Computed values

Task: estimate the HSE06 ΔSCF on r2SCAN+rVV10 geometries result for a surface In atom (bonded to 4 O, and to Cl of the adsorbate; 1.4 Å below the adsorbate-free surface's top heavy atom) beside intact adsorbed Si2Cl6 on amorphous InGaZnO<sub>4</sub> bearing 6.9 OH groups per square nanometer (adsorbate coverage of 0.86 per nm²) (remark: its lab check passed, but had no case like this; one small patch, and a learned potential made the glass; the surface is metastable, as it has a lower form; at best metastable, as a reacted form is lower; a bond of the surface opens).
Answer: In 3d5/2 relative binding energy (substrate line set to zero) 1.18 eV